Computed values

Task: estimate the PBE result for the (10-12) surface of Lu2In (P63/mmc).
Answer: WF 3.64 eV

Q: What does r2SCAN give for the (211) facet of CaPt (Pm-3m, No. 221)?
A: The WF is 3.15 eV.

Task: estimate the r2SCAN result for the (110) facet of CaLuRh2 (Fm-3m, No. 225).
Answer: WF 3.44 eV

Task: estimate the r2SCAN result for the (210) facet of CsCl-type YIn.
Answer: WF 3.41 eV

Q: What does PBE give for the (0001) facet of CaAl2Si2 (P-3m1, No. 164)?
A: The WF is 4.37 eV.

Q: What does r2SCAN+rVV10 give for the (100) surface of AcRh (Fm-3m)?
A: The WF is 3.35 eV.

Task: estimate the r2SCAN+rVV10 result for the (111) facet of RhSn (Pm-3m, No. 221).
Answer: WF 4.70 eV

Q: What does r2SCAN give for the (100) facet of BaRh (Pnma, No. 62)?
A: The WF is 1.84 eV.

Q: What does r2SCAN give for the (110) facet of PdHg2 (P4/mmm, No. 123)?
A: The WF is 3.97 eV.

Task: estimate the r2SCAN result for the (103) facet of Rh2CdGe (P4/mmm, No. 123).
Answer: WF 4.44 eV

Q: What does r2SCAN+rVV10 give for the (0001) facet of Li3Sc4Po8 (P-3m1, No. 164)?
A: The WF is 5.63 eV.

Q: What does r2SCAN+rVV10 give for the (001) facet of ScZr2Po4Te2 (P2/m, No. 10)?
A: The WF is 5.51 eV.

Q: What does r2SCAN give for the (0001) facet of Ni2Ga2Ge (P-3m1, No. 164) (spin-unpolarized)?
A: The WF is 5.13 eV.

Q: What does r2SCAN give for the (001) facet of CaThGe3 (Pmmn, No. 59)?
A: The WF is 1.84 eV.

Task: estimate the r2SCAN result for the (110) surface of CsCl-type RhIn (Pm-3m).
Answer: WF 4.68 eV

Q: What does PBE give for the (111) facet of B2 YAu (Pm-3m, No. 221)?
A: The WF is 3.11 eV.

Q: What does r2SCAN give for the (11-20) facet of ScRh3B2 (P6/mmm, No. 191)?
A: The WF is 4.07 eV.

Q: What does r2SCAN give for the (170) facet of tungsten aluminum boride MAB phase?
A: The WF is 4.43 eV.

Q: What does r2SCAN give for the (111) facet of BaRu2B2 (Fddd, No. 70)?
A: The WF is 2.26 eV.

Task: estimate the r2SCAN+rVV10 result for the (001) surface of BaCuN (I4/mmm).
Answer: WF 2.64 eV

Q: What does r2SCAN give for the (0001) facet of Ni2InGa2 (P-3m1, No. 164) (spin-unpolarized)?
A: The WF is 3.97 eV.

Task: estimate the r2SCAN result for the (001) facet of RbPd2P2 (I4/mmm, No. 139).
Answer: WF 0.96 eV

Q: What does r2SCAN give for the (001) facet of SrPd2As2 (P4/mmm, No. 123)?
A: The WF is 2.54 eV.

Q: What does r2SCAN give for the (151) facet of Pd8P (Cmmm, No. 65)?
A: The WF is 5.09 eV.